Crystal & Symmetry & System & Theory & Remark & Result \\
\hline
amorphous gallium-zinc oxide (5:1 Ga:Zn) & - & Ga atom (bonded to 4 O; 3.02 Å from the defect) at interstitial H (charge +1; as a hydroxyl; nearest metals Ga at 2.4 Å, Ga at 2.4 Å, Ga at 2.8 Å, Zn at 2.9 Å and Ga at 3.0 Å) & r²SCAN & not checked against measurements; a learned potential made the glass; without the cell's charged background, about 0.2 eV higher per unit of positive charge; with the core hole its sign may differ & Ga 1s binding energy shift in the initial-state approximation, relative to the Ga mean in the pristine film 0.18 eV; ΔE$_B$(Ga 1s, initial state) with respect to the same site in the defect-free cell 0.15 eV \\
MgAl2O4 spinel & Fd-3m & interstitial Ru & DD-RSH-CAM & a lower state may be missing; the carriers may be the host's own; a charge may not be stable; this method missed its lab check & most positive stable charge state 5 e \\
reaction Cu(hfac)(vtms)* → Cu(hfac)* + vtms* on Al-terminated θ-CuAl2(001) precovered with 5.5 C2H5 per nm² & - & 1.83 nm² cell, hfac: hexafluoroacetylacetonate, vtms: vinyltrimethylsilane, SiC5H12 & optB88-vdW//rev-vdW-DF2 & the same calculation in rev-vdW-DF2 missed its lab check on clean surfaces' barriers; the surface itself rearranges; it may split as it lands; no saddle was found on the path & barrier along the proposed path, relative to the adsorbed reactant 1.22 eV \\
amorphous In-Ga-Zn oxide (In:Ga:Zn = 1:2:1) & - & O atom (bonded to 2 In and 2 Ga; 3.52 Å from the defect) at an O vacancy holding one H (charge -1; as H on metal; the missing O was bonded to 2 In, 1 Ga and 1 Zn; nearest metals Zn at 1.9 Å, In at 2.3 Å, In at 2.3 Å, Ga at 2.5 Å and In at 3.4 Å) & r²SCAN & such values missed their lab check; a learned potential made the glass; it may ionize in a larger cell; metals trap two of the electrons, and in HSE06 such forms are almost never as stable as charge +1 & NQCC C_Q for ¹⁷O 2.20 MHz; EFG tensor asymmetry 0.55 \\
surface-hydroxylated m-ZrO$_2$($\bar{1}$11) (4.5 OH_br/nm²) & - & C atom (bonded to 3 H and C) of intact adsorbed SiMe3(OEt), surface concentration Γ = 0.75 nm⁻² & r2SCAN ΔSCF on r2SCAN+rVV10 geometries & not checked against measurements; a bond of the surface opens & core-level C 1s binding-energy shift (relative to C bonded to 3 H and C in gaseous SiMe3(OEt)) -0.25 eV; initial-state part of the C 1s shift (relative to C bonded to 3 H and C in gaseous SiMe3(OEt)) 0.87 eV; final-state (screening) part of the C 1s shift (relative to C bonded to 3 H and C in gaseous SiMe3(OEt)) -1.12 eV \\
gas-phase formation of RuH$_2$(O)F$_2$ and HF from RuH(O)F$_3$ and H$_2$ by protonolysis & - & - & CCSD(T)//ωB97X-D3(BJ) & the same calculation in ωB97M-V missed its lab check on transition metals' reaction enthalpies; a species has a lower, rearranged form & enthalpy of reaction at 298 K -55.1 kJ mol⁻¹ \\
F-adsorbed Au(111) (θ = 3.4 F/nm², initially adsorbate-free surface) & - & surface unit cell of 0.87 nm² & r2SCAN+rVV10 & this method missed its lab check on level shifts & work function 6.21 eV; modification-induced work function change, ΔΦ 0.94 eV \\
the reaction BH3* → BH2* + H* on Rh(111) precovered with 2.5 Me-amd per nm² & - & 1.57 nm² cell, Me-amd: N,N'-dimethylacetamidinate & optB88-vdW//rev-vdW-DF2 & not checked against measurements & reaction energy with each species adsorbed separately -0.13 eV \\
a-In–Ga–Zn–O with cation ratio In:Ga:Zn = 3:1:1 & - & O atom (bonded to 2 In and 1 Ga; 3.35 Å from the defect) at interstitial H (charge +1; as a hydroxyl; nearest metals In at 2.6 Å, Ga at 2.7 Å, In at 2.7 Å, In at 2.8 Å and In at 2.8 Å) & r²SCAN & not checked against measurements; a learned potential made the glass; without the cell's charged background, about 0.2 eV higher per unit of positive charge; with the core hole its sign may differ & O 1s binding energy shift in the initial-state approximation, relative to the O mean in the pristine film -0.09 eV; ΔE$_B$(O 1s, initial state) with respect to the same site in the defect-free cell 0.03 eV \\
lone Mg ad-atom on Ta(100) & - & - & transition-state theory on r2SCAN+rVV10 & this method missed its lab check on barriers & single-path hopping rate in the most favourable direction at 25 °C 19000 s⁻¹; single-path hopping rate in the most favourable direction at 100 °C 1e+06 s⁻¹; single-path hopping rate in the most favourable direction at 250 °C 9.1e+07 s⁻¹; single-path hopping rate in the most favourable direction at 400 °C 1.1e+09 s⁻¹ \\
NbN & P-6m2 & Au migration by the vacancy mechanism, on Nb's site, paired with a vacancy of Nb, rich limits set by the pure elements or spontaneous vacancies, ignoring other compounds & RPBE on r2SCAN geometries & the same calculation in r2SCAN missed its lab check; diffusion in real samples may be far faster & activation energy of diffusion with equilibrium vacancies, Nb-rich 5.22 eV; activation energy of diffusion with equilibrium vacancies, N-rich 3.31 eV \\
elementary step Hf(HCl)NCl$_3$* → HfNCl$_3$* + HCl* on HfN(100) with mixed Hf/N termination & - & - & rev-vdW-DF2 & this method missed its lab check; freeing the products takes more than this barrier; only an estimate, as no saddle converged; a reactant or product has no intact minimum & activation barrier relative to the adsorbed reactant 0.30 eV \\
zinc-blende gallium monoarsenide & - & Sn$_{Ga}$–B$_{Ga}$, charge +1, Cs symmetry, local vibrational mode: the 2nd highest of 3 & r²SCAN & - & isotopic shift Δν in the harmonic approximation (¹⁰B relative to ¹¹B at the B atom of the defect) 22.7 cm⁻¹ \\
bond-switch-generated a-SiO$_2$ of normal density & - & one Cl2 molecule, at one cell's bottleneck, in a ring of 7 Si and 7 O atoms, centred 1.94 Å from the nearest atom of the undisturbed glass, closest contact Cl to O 2.66 Å & r2SCAN+rVV10 & not checked against measurements; the glass is a bond-switching model & permeation barrier (highest point on the lowest-barrier path through the glass, relative to the free gas) 1.74 eV; migration energy E$_m$ (deepest site to the peak of the lowest-barrier path across the glass) 2.34 eV; zero-point contribution to the permeation barrier 0.05 eV \\
adsorbed CH$_3$CH$_2$OH → adsorbed CH$_3$CH$_2$O + adsorbed H on Ru(0001) bearing 1.9 adsorbed chd per nm² & - & 1.59 nm² cell, chd: 1,3-cyclohexadiene & RPBE//rev-vdW-DF2 & - & activation barrier for the back reaction starting from separately adsorbed products 1.26 eV \\
non-crystalline SrTiO$_3$ & - & reaction Ti-O + NH3 → Ti-NH2 + H-O of one molecule with one Ti-O bond, one scissile bond (1.77 Å, chosen for a low TS), attacked Ti center bound to 5 O, leaving-group O to 1 Ti and 3 Sr at 91°, 100° and 147° to the scissile bond & transition-state theory on r2SCAN+rVV10 & not checked against measurements; a learned potential made the glass; other bonds change too; includes the molecule's move from another atom, where it may react more easily; the attacked bond doesn't fully break; no tunnelling or back reaction & lg A at 25 °C (prefactor A in s⁻¹, incl. ZPVE contribution) 15.2; lg A at 400 °C (prefactor A in s⁻¹, incl. ZPVE contribution) 14.0; lg A at 900 °C (prefactor A in s⁻¹, incl. ZPVE contribution) 13.6 \\
a-In–Ga–Zn–O with cation ratio In:Ga:Zn = 2:1:1 & - & In atom (with a share of the trapped electrons; neighbours O at 2.17, 2.18, 2.20, 2.37 and 2.37 Å; nearest metal In at 2.86 Å; 2.74 Å from the defect) at interstitial H (charge -1; as a hydroxyl; nearest metals Zn at 2.6 Å, Ga at 2.7 Å, In at 2.7 Å, In at 2.7 Å and Zn at 3.1 Å) & HSE06 ΔSCF on r2SCAN geometries & not checked against measurements; a learned potential made the glass; it may ionize in a larger cell; metals trap two of the electrons, and in HSE06 such forms are almost never as stable as charge +1; without the cell's charged background, about 0.2 eV higher per unit of positive charge & ΔBE(In 3d) relative to the In mean in the defect-free film -0.37 eV \\
amorphous Al$_2$O$_3$ capacitor with TaN(001) electrodes & - & O atom (bonded to 3 Al at 1.81 to 1.99 Å and 1 Ta at 2.19 Å; 2.0 Å into the amorphous Al2O3 from the electrode's outer plane) in a stack & r2SCAN ΔSCF & atoms' shifts narrowly missed their lab check; one small model of the interface; the stack has a lower, rebuilt form; the oxide's binding energies are probably too high & Fermi-level-referenced O 1s binding energy (calibrated with one measured line) 532.29 eV \\
single Ti atom on Te-deficient freestanding monolayer 1H-MoTe$_2$, one Te atom removed from the top surface & - & - & rev-vdW-DF2 on r2SCAN+rVV10 geometries & not checked against measurements; from below, a trap on the path costs more to leave; leaving the opening costs more & through-layer migration barrier for an atom landing on the upper face, relative to its landing site 3.98 eV; energy barrier for penetration through the sheet from below, measured from the landing site 0.37 eV \\
sinoite (disilicon dinitride oxide) & - & Hf$_{i}$ center, in the lowest-energy configuration along its migration path & r²SCAN & the supercell may bias an open shell's anisotropy; not checked against measurements & lowest eigenvalue of the elastic dipole tensor in charge state +2, with the Fermi level at the VBM (positive for lattice expansion) -6.5 eV; intermediate principal component of the defect elastic dipole in charge state +2, Fermi energy at the valence-band maximum, positive for a defect that expands the host 0.7 eV; P$_{max}$(q = +2, E$_F$ = E$_{VBM}$), largest eigenvalue of the elastic dipole tensor (positive = expansion) 8.2 eV \\
splitting of surface-bound SiH$_3$CH$_3$ into adsorbed SiH$_2$CH$_3$ and one hydrogen adatom on the silicon-terminated (112) face of tetragonal MoSi$_2$ precovered with 16.9 fluorine atoms per square nanometer & - & 1.24 nm² surface supercell & harmonic transition-state theory on r2SCAN+rVV10//rev-vdW-DF2 & the same calculation in rev-vdW-DF2 missed its lab check on clean surfaces' barriers; the surface itself rearranges; the layer rearranges into a higher form than its reference, and a lower one may exist; an adsorbed state may be short-lived; the layer has a lower arrangement that the search missed; may include a further rebuilding of the surface; only an estimate, as no saddle converged & common logarithm of the rate constant of the back reaction in s⁻¹ per site, at 300 °C and unit coverages 3.5 \\
amorphous In-Ga-Zn oxide (In:Ga:Zn = 1:3:6) & - & Zn atom (bonded to 3 O; to 4 O without the defect; 3.70 Å from the defect) at an O vacancy (charge 0; the missing O was bonded to 2 Ga and 1 Zn; nearest metals Ga at 1.5 Å, Ga at 1.6 Å, Zn at 2.4 Å, Ga at 3.3 Å and Zn at 3.5 Å) & HSE06 on r2SCAN geometries & such values missed their lab check; a learned potential made the glass & zinc-67 quadrupolar coupling C_Q 54.5 MHz \\
amorphous indium-zinc oxide (5:1 In:Zn) & - & O atom (bonded to 3 In; 3.15 Å from the defect) at an O vacancy (charge 0; the missing O was bonded to 2 In and 2 Zn; nearest metals In at 1.6 Å, Zn at 1.9 Å, In at 2.2 Å, Zn at 2.7 Å and In at 3.8 Å) & r²SCAN & such values missed their lab check; a learned potential made the glass; it may ionize in a larger cell & NQCC C_Q for ¹⁷O 2.73 MHz; EFG tensor asymmetry 0.89 \\
elemental silicon-I & - & Te$_{Si}$–As$_{Si}$, global-minimum configuration found for each charge state & HSE06 & the pair may not be bound & trap level E$_t$ − E$_v$ (+2/+1) 0.05 eV; pressure dependence of the (+2/+1) level above E$_V$, d(E$_T$ − E$_V$)/dP -14 meV/GPa; pressure dependence of the (+2/+1) level depth below E$_C$, d(E$_C$ − E$_T$)/dP -4 meV/GPa \\
gaseous Ni(OH)(hfac)⁺ & - & doublet, cation of: (hexafluoroacetylacetonato)(hydroxo)nickel & ωB97X-D3(BJ) & a ground state's spin is unsure & Hirshfeld atomic charge of Ni 0.53 e; q$_{Hirshfeld}$(OH) -0.09 e; total Hirshfeld charge on the hfac ligand 0.56 e; Hirshfeld ρ$_s$(Ni) 1.55; Hirshfeld spin density on the hydroxide ligand 0.36; Hirshfeld spin density on the hexafluoroacetylacetonato (hfac) ligand -0.91 \\
fluorinated m-HfO$_2$($\bar{1}$11) with 18.3 F/nm² & - & reaction Hf(C2H5)2* + 2 F* → Hf vacancy + HfF2(C2H5)2(g) at a top Hf atom (originally bonded to 6 F; already out on the surface, 6.3 Å from its lattice site), surface: rebuilt, cell area: 1.31 nm² & HSE06-D3(BJ)//r2SCAN+rVV10 & not checked against measurements; the surface has many rebuilt forms, and lower ones may exist; the surface is metastable, as it has a lower form & etch product desorption energy 2.49 eV \\
monoclinic hafnium(IV) oxide & P2$_1$/c & Va$_{O}$–Lu$_{Hf}$, global-minimum configuration found for each charge state & HSE06 & not checked against measurements & relaxation volume in charge state 0 2.6 Å^3 \\
solid Y(bipy)(hfac)3 & - & molecular crystal, space group P21/c, 8 formula units per primitive cell, hypothetical packing copied from the Dy analogue, an ordered model of a disordered crystal & rev-vdW-DF2 & - & average Y–O bond length 2.340 angstrom; average Y–N bond length 2.503 angstrom; intermolecular d$_{min}$(F···H) 2.26 angstrom; intermolecular d$_{min}$(F···C) 2.98 angstrom; shortest F···F contact between neighboring molecules 2.69 angstrom; intermolecular d$_{min}$(Y···C) 4.38 angstrom \\
a-In–Ga–Zn–O with cation ratio In:Ga:Zn = 5:1:6 & - & Zn atom (bonded to 4 O at 1.93 to 2.11 Å), undefected host, quenched structure no. 6 & HSE06 on r2SCAN geometries & such values missed their lab check; a learned potential made the glass & zinc-67 quadrupolar coupling C_Q 29.7 MHz \\
W(NtBu)2(NMe2)2 adsorbed on bare rutile SnO2(110) & - & 0.58 intact molecules per nm² & r2SCAN+rVV10 & partly dissociated, with a bond stretched by over 18%; the gap nearly closes, so it's sensitive to the cell and method & closest bonding distance of adsorbate N to surface Sn 2.25 angstrom; closest bonding distance of adsorbate W to surface O 2.05 angstrom; largest Δr(W–N) upon adsorption 0.359 angstrom; largest Δr(C–N) upon adsorption 0.042 angstrom; largest Δr(C–H) upon adsorption 0.035 angstrom \\
Bi/Na-substituted BaZrO$_3$ in the perovskite structure (1 Ba-site Bi and 1 Ba-site Na per 8 f.u.) & - & lowest-energy ordering sampled, stress-free Pm structure & r2SCAN+rVV10 & not checked against measurements & O character of the VBM 0.99; Zr contribution to the conduction band minimum 0.85; O contribution to the conduction band minimum 0.08; Ba contribution to the conduction band minimum 0.05 \\
HBr-covered GaN(10$\bar{1}$0) (9.1 HBr/nm², initially bare) & - & removal of one surface atom as NH3(g), surface unit cell of 0.99 nm² & rev-vdW-DF2//r2SCAN+rVV10 & not checked against measurements; a rebuilt layer, which a real surface needn't reach; an upper bound & minimum removal energy over the sites sampled, any ligands coming from the surface 0.43 eV \\